Computed values

At the PBEsol level, the (100) surface of Nb6WPt (I4/mmm) (6.9 Å film) shows a surface energy of 2.58 J/m².

At the PBEsol level, GaCuU (112̄0) (P6₃/mmc, No. 194) (thickness t = 6.9 Å) shows a surface energy of 1.61 J/m².

According to HSEsol, the (100) surface of BaAg2GaGe (P4/nmm) (9.1 Å film) has a calculated band gap of 0.00 eV.

At the PBEsol level, a Te atom occupying a Br lattice site (6-fold site) in hexagonal Hg₂NBr (1 out of 8) (remark: doubtful: the moment doesn't fit the electron count, so bands are partly filled on this k-mesh) shows a net spin moment of the cell of 0.625 μB and a largest spin moment on one atom of 0.357 μB.

At the PBEsol level, In₂Pd₄Ti₃ (P3̄m1, No. 164) shows a lowest optical phonon at the zone centre (negative if imaginary) of 61.94 cm⁻¹.

At the HSE06 level, Ag₂CaTeSe₄ (110) (Imma, No. 74) (thickness t = 14.1 Å) (remark: doubtful: it includes the strain energy of another functional's geometry) shows a surface energy of 0.12 J/m².

According to GAM, Re₃UO₁₂ (Im3̄m, No. 229) (remark: doubtful: the cell and its end members may not have kept one structure) has an energy of mixing from UO3 and ReO3 in the Pm-3m structure of 123.5 meV/atom.

At the LDA level, a neutral H interstitial in K2SiAs2 (Ibam) (30-atom cell, from the pure elements) (remark: doubtful: it includes the strain energy of another functional's geometry) shows a formation energy of 0.98 eV.